1. gaseous SiCl(OH), name: chloro(hydroxo)silicon: binary-encounter-Bethe (BEB) theory on G0W0 levels//ωB97X-D3(BJ) (remark: not checked against measurements) total ionization cross section at an incident electron energy of 12 eV 0.306 Å², total ionization cross section at an incident electron energy of 15 eV 1.39 Å², total ionization cross section at an incident electron energy of 20 eV 3.38 Å², total ionization cross section at an incident electron energy of 30 eV 6.06 Å², total ionization cross section at an incident electron energy of 50 eV 8.14 Å², total ionization cross section at an incident electron energy of 70 eV 8.51 Å²